DFT results

With PBEsol, on the structure from r²SCAN+U, we obtain for NaMnCl4 (R-3) an optical dielectric constant ε_∞ (PBEsol) of 4.27.
With PBEsol, on the structure from r²SCAN+U, we obtain for LiFeI4 (P-42c) an optical dielectric constant ε_∞ (PBEsol) of 5.03.
With PBEsol, on the structure from r²SCAN+rVV10, we obtain for Tl2AgTaS4 (C2/c) an optical dielectric constant ε_∞ (PBEsol) of 6.71.
Calculations on Hg3CrO6 (P-1) with PBEsol, on the structure from r²SCAN+rVV10 yield an optical dielectric constant ε_∞ (PBEsol) of 6.04.